{"compound": "OH-terminated SiO2(101) (α-cristobalite, single silanols, 4.9 OH nm⁻²)", "system": "etch step (*O)TiF3 + HF(g) + H2O(g) → *OH + H2O(g) + TiF4(g) (HF breaking the last Ti-O back bond, with H2O as the proton's relay; once the site has reacted with 2 HF; Ti in place of the reacting Si atom; the site also has a dative bond to *OH), cell area 1.63 nm²", "method": "HSE06-D3(BJ)//r2SCAN+rVV10", "remark": "not checked against measurements", "co-adsorption energy of both molecules before reaction (negative if bound) [eV]": -1.40}
{"compound": "β-Si3N4(0001) with surface Si-H and NH densities of 6.0 and 6.0 nm⁻²", "system": "etch step (*N)2(*NH)SiH + HF(g) + NH3(g) → (*N)2SiHF···*NH2 + NH3(g) (HF adding across the Si-N back bond (to *NH), with NH3 as the proton's relay), cell area 1.50 nm²", "method": "r2SCAN+rVV10", "remark": "not checked against measurements", "co-adsorption energy of both molecules before reaction (negative if bound) [eV]": -1.21, "reaction energy (from the separated reactants to the separated products) [eV]": -0.01, "reaction energy (from the separated reactants to the adsorbed products, before desorption) [eV]": -0.27, "desorption energy of the gaseous product [eV]": 0.25}